Computed values

The reaction O-H* + SiMe3(NMe2) → O-SiMe3* + HNMe2 (SiMe3(NMe2) = (dimethylamino)trimethylsilane) on aminated monoclinic HfO2(001) surface with 3.8 NH2 and 3.8 OH groups per nm² (all in bridging sites) (slab cell with a surface area of 1.06 nm²) was studied in ωB97M-V//r2SCAN+rVV10 (remark: r2SCAN+rVV10 missed its lab check on barriers; an approximate top, which may be no true saddle; the slab has a lower form), where its reaction barrier from the adsorbed state equals 1.88 eV and its ETS − E(separated reactants) equals 1.11 eV.

The reaction Ru(tmm)(CO)3 → Ru(tmm)(CO)2* + CO* (Ru(tmm)(CO)3 = tricarbonyl(trimethylenemethane)ruthenium) at a full inhibitor layer of phenylphosphonic acid (bound by PhPO3H2 → PC6H6O3* + ½ H2; 4.5 per nm²) on bare TiN(100) (1.78 nm² cell) was studied in optB88-vdW//r2SCAN+rVV10 (remark: not checked against measurements; from a constrained structure, not a true saddle; its electronic state is in doubt), where its reaction barrier from the adsorbed state equals 4.50 eV.

Within ωB97M-V//r2SCAN+rVV10, the reaction F* + Hf(OtBu)4 → OtBu* + HfF(OtBu)3 (Hf(OtBu)4 = tetrakis(tert-butoxo)hafnium) on amorphous Si3N4 bearing 4.3 fluorine atoms and 4.3 NH groups per square nanometer (slab cell with a surface area of 1.16 nm²) (remark: r2SCAN+rVV10 missed its lab check on barriers; crowded by its periodic images; its edge-sharing tetrahedra may be unusually reactive; one patch of a glass that a learned potential made; the slab has a lower form) is found to have a reaction barrier from the adsorbed state of 1.16 eV and an ETS − E(separated reactants) of -0.25 eV.

Within ωB97M-V//r2SCAN+rVV10, the reaction MoO2(acac)* + H2 → MoHO2* + Hacac on amorphous WO3 with 4.1 OH per nm² (a model of tungsten's native oxide), carrying the product of MoO2(acac)2 → MoO2(acac)* + acac* (1.46 nm² cell) (remark: not checked against measurements; one patch of a glass that a learned potential made; the precursor's own reaction is doubtful) is found to have a reaction barrier from the adsorbed state of 1.32 eV, an ETS − E(separated reactants) of 1.24 eV and a reaction energy with the products still adsorbed, referenced to the separated reactants of 0.93 eV.

The reaction O-H* + Ru(EtCp)(dmpd) → O-Ru(dmpd)* + EtCpH (Ru(EtCp)(dmpd) = (2,4-dimethylpentadienyl)(ethylcyclopentadienyl)ruthenium) on amorphous MoO3 surface bearing 4.1 OH groups per square nanometer, a model of the native oxide on Mo metal (slab cell with a surface area of 1.46 nm²) was studied in optB88-vdW//r2SCAN+rVV10 (remark: r2SCAN+rVV10 missed its lab check on barriers; a spin crossing wasn't calculated; an approximate top, which may be no true saddle; an electron probably moves on adsorption; its electronic state is in doubt; one patch of a glass that a learned potential made; the adsorbed molecule is an ion; the path was followed in a higher electronic state), where its reaction barrier from the adsorbed state equals 1.40 eV.

Within rev-vdW-DF2//r2SCAN+rVV10, the reaction MoF6 → MoF5* + F* on bare Si-Co-Si-terminated CoSi2(111) surface (slab cell with a surface area of 1.10 nm²) (remark: r2SCAN+rVV10 missed its lab check on barriers; a higher saddle may lie on the way; a lower path may exist; a structure isn't fully relaxed; includes a rearrangement of the surface; other bonds change too; the adsorbed molecule has a nearly broken bond; the saddle covers only part of the step; the saddle may be that of another motion) is found to have a reaction barrier from the adsorbed state of 0.15 eV.

Within rev-vdW-DF2//r2SCAN+rVV10, the reaction Mo(CO)6 → MoC6O6(NH2)* (in which the surface's Si-N bond parts, with what it took from the surface in brackets) on NH2- and H-passivated Si(100)-(2×1) with one of each on every dimer and the NH2 groups lined up on a single side of the row (slab cell with a surface area of 1.18 nm²) (remark: r2SCAN+rVV10 missed its lab check on barriers) is found to have a reaction barrier from the adsorbed state of 1.06 eV and an ETS − E(separated reactants) of 0.65 eV.

The reaction Mo(CO)2(NO)* + H2 → MoH(CO)2(NO)* + H* (with that H on an atom that held the fragment) on amorphous SiO2 with 4.1 OH per nm², carrying the product of O-H* + Mo(MeCp)(CO)2(NO) → O-Mo(CO)2(NO)* + MeCpH (slab cell with a surface area of 1.45 nm²) was studied in optB88-vdW//r2SCAN+rVV10 (remark: not checked against measurements; one patch of a glass that a learned potential made; the slab has a lower form), where its reaction barrier from the adsorbed state equals 1.04 eV, its ETS − E(separated reactants) equals 0.78 eV and its reaction energy with the products still adsorbed, referenced to the separated reactants equals 0.64 eV.